Task: estimate the DFT-PBEsol result for a (110)-oriented film of NaBi (approximately 12 Å thick, {100} in cubic notation, with lithium replacing the outermost sodium) (remark: doubtful).
Answer: DOS near EF (about ±0.2 eV) 0.613 states/eV per atom

Task: estimate the DFT (r2SCAN) result for HfTi5N6 (100) (space group C2/m) (slab thickness = 9.0 Å).
Answer: DOS near EF (about ±0.2 eV) 0.327 states/eV per atom

Q: What does DFT-PBE give for Ta3CN2 (space group Amm2)?
A: The DOS near EF (about ±0.2 eV) is 0.217 states/eV per atom.

Q: What does revPBE give for a (001) film of Ag2Al3 (about 10 Å thick (on the ordered crystal's own axes)) (remark: doubtful)?
A: The DOS near EF (about ±0.2 eV) is 0.405 states/eV per atom.

Q: What does DFT-PBE give for PdNiGeSi (100) (space group Pmn21) (slab thickness = 3.5 Å)?
A: The DOS near EF (about ±0.2 eV) is 0.505 states/eV per atom.

Q: What does DFT (LDA) give for rocksalt InSe (space group Fm-3m)?
A: The DOS near EF (about ±0.2 eV) is 0.512 states/eV per atom and the mean Fermi velocity ⟨vF⟩ is 8.298 10⁵ m/s.

Q: What does DFT (r2SCAN) give for Ti2AuCu (space group P4mm)?
A: The DOS near EF (about ±0.2 eV) is 0.511 states/eV per atom and the mean Fermi velocity ⟨vF⟩ is 4.109 10⁵ m/s.

Task: estimate the DFT-PBE result for the (010) surface of IrTe2 (space group C2/m) (4.0 Å film).
Answer: DOS near EF (about ±0.2 eV) 0.631 states/eV per atom

Task: estimate the DFT-PBEsol result for ordered TiSe0.5S0.5 (100) (space group Imm2) (slab thickness = 4.9 Å).
Answer: DOS near EF (about ±0.2 eV) 0.884 states/eV per atom

Task: estimate the DFT (LDA) result for a free-standing 2D crystal of VS2 (space group P-3m1) (4-layer stack).
Answer: DOS near EF (about ±0.2 eV) 0.640 states/eV per atom

Q: What does PBEsol+SOC give for hcp Cd (0001) (space group P63/mmc) (slab thickness = 16.9 Å)?
A: The DOS near EF (about ±0.2 eV) is 0.239 states/eV per atom.

Q: What does DFT-PBEsol give for the (11-20) surface of V2CSi (space group R-3m) (5.7 Å film)?
A: The DOS near EF (about ±0.2 eV) is 0.836 states/eV per atom.

Task: estimate the DFT (LDA) result for W2Mo (10-10) (space group P-3m1) (slab thickness = 7.7 Å).
Answer: DOS near EF (about ±0.2 eV) 0.896 states/eV per atom

Q: What does DFT-PBEsol give for a free-standing 2D crystal of 4H-NbSe2 (space group P-6m2) (3-layer stack)?
A: The DOS near EF (about ±0.2 eV) is 0.836 states/eV per atom.

Q: What does RPBE give for a (001) film of AuGa (about 13 Å thick)?
A: The DOS near EF (about ±0.2 eV) is 0.343 states/eV per atom.

Task: estimate the DFT (r2SCAN) result for V2CAs (space group P63/mmc).
Answer: DOS near EF (about ±0.2 eV) 0.553 states/eV per atom